Within r2SCAN+rVV10, the etch step (*Si)2(*SiF)GeF + HF(g) → (*Si)(*SiF)GeF2 + *SiH (HF breaking the Ge-Si back bond) on Si0.5Ge0.5(100)-(2×1), with one F on each dimer atom (at a site where one Ge atom starts bonded to F at 1.74, Si at 2.40, Si at 2.41, Si at 2.46 Å, 1.22 nm² cell) (remark: one random arrangement of the alloy) is found to have a length of the new Ge-F bond in the product of 1.73 Å and a length of the new Si-H bond in the product of 1.49 Å.
Within r2SCAN+rVV10, the etch step (*O)3Ge(OH) + HF(g) → (*O)3GeF + H2O(g) (HF replacing OH; Ge in place of the reacting Si atom) on α-cristobalite SiO2(101) surface with 4.9 single silanols/nm² (periodic slab with a lateral area of 1.63 nm²) is found to have a length of the new Ge-F bond in the product of 1.71 Å.
The etch step (*Ge)2(*GeH)GeF + HF(g) + H2O(g) → (*Ge)2GeF2 + *GeH2 + H2O(g) (HF breaking the Ge-Ge dimer bond, with H2O as the proton's relay) on H/Ge(100)-(2×1) with H-Ge-Ge-H dimers (periodic slab with a lateral area of 1.28 nm²) was studied in r2SCAN+rVV10, where its length of the new Ge-F bond in the product equals 1.75 Å and its length of the new Ge-H bond in the product equals 1.53 Å.
The etch step *Ge + *OH + HF(g) → *Ge-F + H2O(g) (HF turning OH into H2O; once the site has reacted with 1 HF) on adsorbate-free rutile-type GeO2(110) (lateral cell area of 1.07 nm²) was studied in r2SCAN+rVV10 (remark: sensitive to the slab's thickness), where its length of the new Ge-F bond in the product equals 1.73 Å.
Within r2SCAN+rVV10, the etch step (*Si)2(*SiF)GeF + F(g) → (*Si)2GeF2 + *SiF• (F• breaking the Ge-Si dimer bond, from the Ge side; Ge in place of the reacting Si atom) on Si(100)-(2×1), with one F on each dimer atom (1.18 nm² cell) is found to have a length of the new Ge-F bond in the product of 1.76 Å.